Calculated properties

[DFT-r2SCAN] MgCdPbZnSe4 in I-4: direction-averaged hole mass mh (harmonic mean) = 0.684 mₑ, maximum phonon frequency at Γ (simulation cell) = 265.6 cm^-1, energy relative to the composition-weighted average of Mg2PbZnSe4 and Cd2PbZnSe4 in their I-42m forms = 0.242 meV atom⁻¹
[rMS-RPBEl] SrGaTlS4 in P4/nbm: direction-averaged hole mass mh (harmonic mean) = 1.186 mₑ
[DFT-r2SCAN] Li5AlO4 in P2/m (remark: doubtful): direction-averaged hole mass mh (harmonic mean) = 1.954 mₑ
[r²SCAN+D3(BJ)] PdPtSn2S8 in P-1: direction-averaged hole mass mh (harmonic mean) = 0.663 mₑ, maximum phonon frequency at Γ (simulation cell) = 343.9 cm^-1, energy relative to the composition-weighted average of PdSnS4 and PtSnS4 in their C2/m forms = 0.056 meV atom⁻¹
[DFT-PBEsol] Mg2Cd4S5Se in Pmm2: direction-averaged hole mass mh (harmonic mean) = 0.455 mₑ
[DFT-r2SCAN] BaSrMgSb2 in Cmc2_1: direction-averaged hole mass mh (harmonic mean) = 0.388 mₑ
[DFT (LDA)] Sr3Ca5N4F4 in Cm (remark: doubtful): direction-averaged hole mass mh (harmonic mean) = 1.818 mₑ
[vdW-DF3-opt2] Ca2MgS3 in P-3m1: direction-averaged hole mass mh (harmonic mean) = 0.517 mₑ, Hill shear modulus = 42.97 GPa, Young's modulus E in the Hill approximation = 105.9 GPa, c11 = 118.9 GPa, c12 = 37.87 GPa
[optPBE-vdW] RbSnInBr6 in P312: direction-averaged hole mass mh (harmonic mean) = 3.014 mₑ, maximum phonon frequency at Γ (simulation cell) = 166.2 cm^-1
[TASK] Na4BaP2 in R-3m: direction-averaged hole mass mh (harmonic mean) = 1.013 mₑ
[DFT-PBEsol] Cd4HgS4Te in Imm2 (remark: doubtful: the gap is so narrow that the bands may be inverted): direction-averaged hole mass mh (harmonic mean) = 0.123 mₑ
[DFT-r2SCAN] Li2SrPbBi2 in P-3m1: direction-averaged hole mass mh (harmonic mean) = 0.195 mₑ, median optical transition energy = 1.808 eV
[DFT-PBEsol] Mg2Cd4SeTe5 in P3m1: direction-averaged hole mass mh (harmonic mean) = 0.226 mₑ, Hill shear modulus = 13.40 GPa, Young's modulus E in the Hill approximation = 36.22 GPa, c11 = 62.60 GPa, c12 = 31.85 GPa
[optPBE-vdW] Au2N2C2SO in Pm (remark: doubtful): direction-averaged hole mass mh (harmonic mean) = 2.217 mₑ
[r²SCAN+D3(BJ)] YFClI in R3m (remark: doubtful): direction-averaged hole mass mh (harmonic mean) = 0.677 mₑ
[SOGGA] Mg2Zn5Te7 in R3m: direction-averaged hole mass mh (harmonic mean) = 0.275 mₑ
[r²SCAN+D3(BJ)-ATM] As3PS6 in P21 (remark: doubtful): direction-averaged hole mass mh (harmonic mean) = 1.232 mₑ
[DFT-r2SCAN] YGa4ScN6 in P3m1: direction-averaged hole mass mh (harmonic mean) = 0.636 mₑ
[DFT-PBEsol] CsRb3Pd2Te4 in C2: direction-averaged hole mass mh (harmonic mean) = 0.516 mₑ, Hill shear modulus = 7.07 GPa, Young's modulus E in the Hill approximation = 19.26 GPa, maximum phonon frequency at Γ (simulation cell) = 201.4 cm^-1, energy relative to the composition-weighted average of Cs2PdTe2 and Rb2PdTe2 in their Immm forms = 2.390 meV atom⁻¹, Poisson's ratio from the Hill-averaged bulk and shear moduli = 0.361
[DFT (LDA)] Sr2TiGeO6 in Fm-3m: direction-averaged hole mass mh (harmonic mean) = 1.038 mₑ, Hill shear modulus = 128.3 GPa, Young's modulus E in the Hill approximation = 318.6 GPa, c11 = 369.2 GPa, c12 = 123.8 GPa
[DFT (LDA)] BiTeF in P6_3mc: direction-averaged hole mass mh (harmonic mean) = 0.362 mₑ, Hill shear modulus = 8.54 GPa, Young's modulus E in the Hill approximation = 23.88 GPa, c11 = 78.30 GPa, c12 = 31.72 GPa
[DFT-PBEsol] Ca2BiNbO6 in R-3: direction-averaged hole mass mh (harmonic mean) = 0.515 mₑ, Hill shear modulus = 61.77 GPa, Young's modulus E in the Hill approximation = 160.2 GPa, c11 = 246.0 GPa, c12 = 115.5 GPa
[BLYP] HfSiC2 in P3m1: direction-averaged hole mass mh (harmonic mean) = 0.934 mₑ
[DFT-PBEsol] MgZn4HgSe4Te2 in Cm: direction-averaged hole mass mh (harmonic mean) = 0.194 mₑ, Hill shear modulus = 21.04 GPa, Young's modulus E in the Hill approximation = 55.83 GPa, maximum phonon frequency at Γ (simulation cell) = 254.6 cm^-1, energy relative to the composition-weighted average of MgZn5Se4Te2 and MgHg5Se4Te2 in their P31m forms = 4.819 meV atom⁻¹, Poisson's ratio from the Hill-averaged bulk and shear moduli = 0.327
[mBEEF] BaSr2Zr3O9 in P4/mmm (remark: doubtful): direction-averaged hole mass mh (harmonic mean) = 1.397 mₑ
[BEEF-vdW] HgZn5S3Se3 in P3m1: direction-averaged hole mass mh (harmonic mean) = 0.299 mₑ
[DFT-r2SCAN] Cu2ZrSeS2 in Cm (remark: doubtful): direction-averaged hole mass mh (harmonic mean) = 0.756 mₑ
[DFT-r2SCAN] SnZnO2 in P6_3mc: direction-averaged hole mass mh (harmonic mean) = 0.815 mₑ
[DFT-PBEsol] CdMg4S2Se3 in R3m: direction-averaged hole mass mh (harmonic mean) = 0.548 mₑ, Hill shear modulus = 16.06 GPa, Young's modulus E in the Hill approximation = 43.69 GPa, c11 = 79.06 GPa, c12 = 41.06 GPa
[TASK] CaMgSe2 in C2/m: direction-averaged hole mass mh (harmonic mean) = 0.527 mₑ
[DFT-r2SCAN] Pb4CdSTe4 in R3m: direction-averaged hole mass mh (harmonic mean) = 0.247 mₑ
[optB86b-vdW] SnGe4O9 in C2 (remark: doubtful): direction-averaged hole mass mh (harmonic mean) = 2.517 mₑ